Calculated properties

| formula | case | method | remark | C_Q (e²qQ/h) of ⁶⁷Zn [MHz] |
|---|---|---|---|---|
| low-density a-InGaZnO4 model with ρ = 5.53 g·cm⁻³ | Zn atom (bonded to 4 O; 3.72 Å from the defect) at an O vacancy holding one H (charge -1; as H on metal; the missing O was bonded to 1 Ga and 3 Zn; nearest metals Zn at 2.0 Å, Ga at 2.2 Å, Zn at 2.5 Å, Zn at 2.5 Å and Zn at 2.7 Å) | LAK on r²SCAN geometries | such values missed their lab check; a learned potential made the glass; it may ionize in a larger cell; metals trap two of the electrons, and in HSE06 such forms are almost never as stable as charge +1 | 25.2 |